Within r²SCAN with HSE06 band edges, the Al_Zn defect in Zn₂MoO₄(TeO₃) in P2₁ (2a site at x = 0.02, y = 0, z = 0.26, growth conditions giving the lowest defect formation energy) is found to have a formation energy at the VBM for charge state +1 of -2.27 eV, a formation energy at the VBM for charge state 0 of 1.33 eV and a formation energy at the VBM for charge state -1 of 5.84 eV. An isolated Al solute atom in Mo₉Se₁₁ in P6₃/m was studied in r2SCAN meta-GGA (remark: it replaces Mo), where its E_sol at the solubility limit equals 1.19 eV and its volume change ΔV equals 1.1 Å³ per solute atom. Within HSE06 hybrid DFT, a (010)-oriented surface of SrAlB₃O₇ in Cmme (outermost layer B, subsurface O, from the bulk band edges) is found to have an EA of 2.0 eV. Within r2SCAN meta-GGA, a (101̄0)-oriented surface of La₃CoGaS₇ in P6₃ (outermost layer a half layer of Co, subsurface S, S, LaS, LaS, GaS, La, S, S, S, S, La, GaS, LaS, LaS, S, S and 2 Co) is found to have a displacement of surface cobalt atoms away from the middle of the slab of -0.80 Å.